Simulation summary

Task: estimate the PBEsol ΔSCF on r2SCAN+rVV10 geometries result for a surface O atom (bonded to Si; accepting an H bond from N, accepting an H bond from O; level with the adsorbate-free surface's top heavy atom) beside reacted Nb(NtBu)(NEt2)3 (turned into C16H41N4Nb (with H2 from the slab, on O)) on SiO2(101) (α-cristobalite, single SiOH: 4.9 nm⁻²) (coverage 0.61 per nm²) (remark: its lab check passed, but had no case like this; other products may be lower).
Answer: binding energy E_b of the oxygen 1s level with respect to the vacuum level of the surface without adsorbates (calibrated to one measured line) 535.20 eV and oxygen 1s core-electron binding energy shift (ΔCEBE) from the same level in the substrate -2.74 eV